Calculations on YScAl2O6 (No. 164) (under biaxial strain of -2.4% in the (10-10) plane) with PBEsol yield a strain energy of 12.66 meV per atom and an average in-plane stress (tensile positive) of -7.622 GPa.
With PBEsol, we obtain for K2BaMgP2O8 (No. 164) (under biaxial strain of -0.5% in the (0001) plane) a strain energy of 0.592 meV per atom and an average in-plane stress (tensile positive) of -1.090 GPa.
Calculations on SnGeO4 (Pmn21) (+1% biaxial strain in the (010) plane) with rigid-ion Morse (force field) yield a strain energy of 2.518 meV per atom and an average in-plane stress (tensile positive) of 3.755 GPa.
With PBEsol, we obtain for a 2D form of MoSSe (strained +4.8% along both in-plane axes) a strain energy of 60.55 meV per atom and a mean in-plane stress (σxx + σyy)/2 (negative in compression) of 6.352 N/m.
Calculations on Cd7SSe2Te4 (No. 8) (under biaxial strain of +0.8% in the (001) plane) with Stillinger-Weber (force field) yield a strain energy of 0.909 meV per atom and an average in-plane stress (tensile positive) of 0.598 GPa.
Calculations on Si (I-43m) (+1.2% uniaxial strain along [001]) with Stillinger-Weber (force field) yield a strain energy of 1.067 meV per atom and a longitudinal stress in uniaxial tension (+) or compression (−) of 1.274 GPa.
Calculations on Al4AsP3 (No. 215) (biaxially strained by +1.5% in the (111) plane, cell otherwise fixed) with PBE yield a strain energy of 5.612 meV per atom and an average in-plane stress (tensile positive) of 2.758 GPa.
Calculations on Ge5Si2C (P3m1) (-3% uniaxial strain along [11-20]) with LDA yield a strain energy of 8.234 meV per atom and a longitudinal stress in uniaxial tension (+) or compression (−) of -4.758 GPa.
Calculations on chalcopyrite copper gallium selenide (under biaxial strain of +3% in the (001) plane) with PBE yield a strain energy of 9.230 meV per atom and an average in-plane stress (tensile positive) of 2.123 GPa.
Calculations on scandium aluminate (No. 161) (uniaxial strain ε = +1.2% along [11-20]) with MACE-MPA-0 (machine-learned potential) yield a strain energy of 1.273 meV per atom and a longitudinal stress in uniaxial tension (+) or compression (−) of 3.410 GPa.
Calculations on KLaTi2O6 (No. 123) (uniaxial strain ε = +1.5% along [100]) with PET-OMat-S (machine-learned potential) yield a strain energy of 1.951 meV per atom and a longitudinal stress in uniaxial tension (+) or compression (−) of 3.376 GPa.
Calculations on a 2D form of GeSb2Se4 (strained +0.75% along both in-plane axes) with rev-vdW-DF2 yield a strain energy of 0.753 meV per atom and a mean in-plane stress (σxx + σyy)/2 (negative in compression) of 0.761 N/m.